clean Ir(111) surface, surface Ir atom (bonded to 9 Ir, and to Cl of the adsorbate; level with the adsorbate-free surface's top heavy atom; one of 4 alike) beside reacted SiMe2Cl2 (split into C2H6ClSi (on Ir) and Cl (on Ir)), at a coverage of 0.98/nm²; r2SCAN+rVV10 (remark: other products may be lower); shortest Ir–Ir bond length: 2.62 angstrom; maximum bond distance r_max(Ir–Ir): 2.81 angstrom; interatomic distance of the Ir-Cl bond (substrate to adsorbate): 2.51 angstrom